Computed values

MgYNO (Pca21), lattice parameters set to MgLaNO values by PBEsol (remark: doubtful) -> harmonic average of the effective mass of holes over crystal directions 0.811 mₑ
Cd2HfZrN4 (P2/m), on the lattice of Mg2HfZrN4 by HSE06 (remark: doubtful) -> harmonic average of the effective mass of holes over crystal directions 0.544 mₑ
Bi2CN2O2 (P-3m1) by rMGGAC -> harmonic average of the effective mass of holes over crystal directions 0.983 mₑ
LiVTe2 (P63/mmc) by PBEsol -> harmonic average of the effective mass of holes over crystal directions 1.552 mₑ, Hill shear modulus 35.30 GPa, E_VRH 87.06 GPa, C11 112.1 GPa, C12 31.00 GPa
SbInO3 (Pnma) by PBEsol -> harmonic average of the effective mass of holes over crystal directions 1.707 mₑ, Hill shear modulus 55.49 GPa, E_VRH 145.1 GPa, Poisson's ratio (Voigt–Reuss–Hill average) 0.307, polycrystalline longitudinal sound velocity 5.296 km s⁻¹
potassium pentaselenide (C2/m), external pressure of 1 GPa by PBEsol -> harmonic average of the effective mass of holes over crystal directions 0.368 mₑ
CuInCl4 (C2/m) by rev-vdW-DF2 (remark: doubtful) -> harmonic average of the effective mass of holes over crystal directions 3.192 mₑ
Sr2HfPtO6 (C2/m), at 10 GPa by r2SCAN (remark: doubtful) -> harmonic average of the effective mass of holes over crystal directions 2.931 mₑ
CsKPH5 (Cm) by optB88-vdW (remark: doubtful) -> harmonic average of the effective mass of holes over crystal directions 2.036 mₑ
Na3Cu3P2Se2S6 (P1) by HLE16 -> harmonic average of the effective mass of holes over crystal directions 1.316 mₑ
Sr4PbSnS6 (C2/m) by r2SCAN (remark: doubtful) -> harmonic average of the effective mass of holes over crystal directions 0.448 mₑ
GaNF (C2/m) by r2SCAN+rVV10 (remark: doubtful) -> harmonic average of the effective mass of holes over crystal directions 4.681 mₑ